DFT results

silver gallium telluride in P2_1/c, monoclinic, (010) facet, 4.1 Å film by HSE06 hybrid DFT -> mean nearest-neighbour distance 2.577 Å, separation of the film's two opposite outermost atomic planes 3.244 Å, minimum interatomic distance 2.515 Å
HfTaAu in P4/nmm, (100) surface, 8.6 Å film by r2SCAN meta-GGA -> mean nearest-neighbour distance 2.770 Å, separation of the film's two opposite outermost atomic planes 6.915 Å, minimum interatomic distance 2.698 Å
Au2NpSi2 in I4/mmm, tetragonal, Au_Si (q = 0) defect, 25-atom cell, from the pure elements by HSE06 hybrid DFT (remark: doubtful: it includes the strain energy of another functional's geometry) -> formation enthalpy 0.67 eV
NiCo4Fe in P3m1, trigonal by DFT (PBEsol) -> mean atomic volume 10.5 Å³/atom
PtRu in R-3m, rhombohedral by PET-OMat-S (machine-learned potential) -> E_form -0.01 eV atom⁻¹
Al6Au2Pd in Immm, orthorhombic, (001) facet, 12.6 Å film by r2SCAN meta-GGA -> mean nearest-neighbour distance 2.542 Å, separation of the film's two opposite outermost atomic planes 10.40 Å, minimum interatomic distance 2.503 Å
AgCuAl6 in Fm-3m, Mn substituting for Cu, 1 in 4 by DFT (PBEsol) -> D(E) averaged from about 0.4 eV below to about 0.4 eV above EF 0.403 states/eV per atom, total magnetic moment per cell 2.495 μB, maximum spin magnetic moment on a single atom 2.535 μB
Al3IrFe2 in P4/mmm, tetragonal, (110) facet, 4.1 Å film by HSE06 hybrid DFT (remark: doubtful) -> work function φ 4.47 eV
Ga4Co3Mn in P4/mmm, tetragonal, Fe_Co defect (8-fold site), 1 in 12 by DFT (PBEsol) -> D(E) averaged from about 0.4 eV below to about 0.4 eV above EF 0.552 states/eV per atom, spin polarization ratio near the Fermi energy -3.67 %, total magnetic moment per cell 8.89 μB, maximum spin magnetic moment on a single atom 2.334 μB
Al4In3As4Sb3 in Cm, monoclinic, Mg_Al defect (site 4 of 4), 1 in 12 by TM -> theoretical energy separation between the highest filled and lowest empty states 0.000 eV
IrTi2CaO8 in Cmmm, orthorhombic, V_O (q = 0) defect (next to 2 Ti), 24-atom cell by HSE06 hybrid DFT -> D(E) averaged from about 0.4 eV below to about 0.4 eV above EF 0.262 states/eV per atom
B20 nickel monosilicide, Be_Ni defect, 1 in 16 by DFT-LDA -> D(E) averaged from about 0.4 eV below to about 0.4 eV above EF 0.386 states/eV per atom
SnWS2Te2 in Cm, monoclinic, As_Te defect (9-fold site), 1 in 12 by HSE06 hybrid DFT (remark: doubtful: it includes the strain energy of another functional's geometry) -> substitution energy E_sub -0.12 eV
AlPdMgBa in R3m, rhombohedral, (11-20) facet, 8.9 Å film by MACE-MPA-0 (machine-learned potential) -> γ_surf 0.65 J/m^2
CrInO3 in R-3, rhombohedral by HISS -> total magnetic moment per atom 0.60 μ_B/atom
ZrRhNiIn in F-43m, Ga substituting for In, 1 in 8 by DFT (PBEsol) -> D(E) averaged from about 0.4 eV below to about 0.4 eV above EF 0.780 states/eV per atom
Cu2Au in I4_1/amd, tetragonal, (001) facet, 23.0 Å film by r²SCAN+rVV10+SOC -> D(E) averaged from about 0.2 eV below to about 0.2 eV above EF 0.298 states/eV per atom
GaRhMg2 in P6_3/mmc, hexagonal by DFT-LDA -> D(E) averaged from about 0.4 eV below to about 0.4 eV above EF 0.517 states/eV per atom
Al3GaIn3N7 in Cm, monoclinic by DFT (PBEsol) -> electron effective mass m* 0.15 m₀
purple plague (AuAl2) in Fm-3m, cubic, Nb_Au defect, 1 in 8 by DFT-LDA -> D(E) averaged from about 0.4 eV below to about 0.4 eV above EF 0.309 states/eV per atom
Mo2SSe2Te, neutral Se vacancy (site 1 of 2) in a sheet, 36-atom cell, from the pure elements by PET-MAD-S 1.6 (machine-learned potential) -> formation enthalpy 2.70 eV
MgZrSb, (001) film, about 7 Å thick (on the ordered crystal's own axes), with Lu for the outermost Mg by HSE06 hybrid DFT -> theoretical band gap 0.00 eV
IrHfGe in P6_3mc, hexagonal by MS-B86bl -> D(E) averaged from about 0.2 eV below to about 0.2 eV above EF 0.588 states/eV per atom
SnGe2Si3N8 in R-3m, rhombohedral, O_N defect (next to 1 Ge and 3 Si), 1 in 16 by SCAN (remark: doubtful: it includes the strain energy of another functional's geometry) -> substitution energy E_sub -1.63 eV
Cu3SbSe4 in I-42m, Bi substituting for Cu (site 2 of 2), 1 in 24 by DFT-LDA -> D(E) averaged from about 0.4 eV below to about 0.4 eV above EF 0.401 states/eV per atom
Al2Cu2SSe3 in C2, monoclinic, Sb_Se defect (site 2 of 2), 1 in 18 by HSE06 hybrid DFT -> theoretical largest spacing between adjacent energy levels near the Fermi level 1.254 eV, theoretical energy separation between the highest filled and lowest empty states 0.877 eV, total magnetic moment per cell 1 μB, maximum spin magnetic moment on a single atom 0.231 μB
elpasolite NiKRb2F6, neutral Rb-on-K antisite, 40-atom host supercell, chemical potentials taken from the elemental phases by r2SCAN meta-GGA -> formation enthalpy -0.09 eV
Rh2Yb in Fd-3m, cubic, V_Yb (q = 0) defect, 24-atom cell by r2SCAN meta-GGA (remark: doubtful; 4f moments left out) -> total magnetic moment per cell 2.934 μB
CoPt2Ni in P4/mmm, (110) surface, 7.5 Å film by r2SCAN meta-GGA -> mean nearest-neighbour distance 2.586 Å, separation of the film's two opposite outermost atomic planes 5.694 Å, minimum interatomic distance 2.567 Å
RuTaB in Pmma, orthorhombic by HSE06 hybrid DFT -> D(E) averaged from about 0.4 eV below to about 0.4 eV above EF 0.395 states/eV per atom
Ni3Ta2 in P4/nmm, tetragonal, (100) facet, 6.3 Å film by PET-OMat-S (machine-learned potential) -> γ_surf 2.81 J/m^2
Ag2RhZr in I4/mmm, tetragonal, (100) facet, 7.6 Å film by r2SCAN meta-GGA -> mean nearest-neighbour distance 2.656 Å, separation of the film's two opposite outermost atomic planes 6.037 Å, minimum interatomic distance 2.527 Å